First-principles data

Compound; Space group; Theory; Band gap by r2SCAN with spin-orbit coupling [eV]
Pb6Se5; C2/m, #12; r2SCAN with spin-orbit coupling; 0.00
Bi4SnTe7; P-3m1, #164; r2SCAN with spin-orbit coupling; 0.08
NbRhP; Pnma, #62; r2SCAN with spin-orbit coupling; 0.00
Mg7Au2Sn; R-3m, #166; r2SCAN with spin-orbit coupling; 0.00
Lu3Au3Bi4; I-43d, #220; r2SCAN with spin-orbit coupling; 0.25
In2GeTe; I-42d, #122; r2SCAN with spin-orbit coupling; 0.10
Sn6Te5; C2/m; r2SCAN with spin-orbit coupling; 0.00
BiRhTe; P2_13, #198; r2SCAN with spin-orbit coupling; 0.16
Ga4BiAs3; P-43m, #215; r2SCAN with spin-orbit coupling; 0.00